DFT results

| Formula | Space group | Theory | Remark | Result |
|---|---|---|---|---|
| intermetallic PtAgCuAl | Pmmm | LDA | - | E_form -0.39 eV per atom |
| barium calcium tin oxide (BaCa2Sn3O9) | P4/mmm | LDA | - | E_form -2.54 eV per atom |
| FeWS3Se | P3m1 | rev-vdW-DF2 | - | volume per atom 17.6 Å3/atom |
| GeBi2S4 | I-4m2 | PET-OMat-S (machine-learned potential) | without LO-TO splitting | highest optical phonon frequency at Γ 222 cm⁻¹ |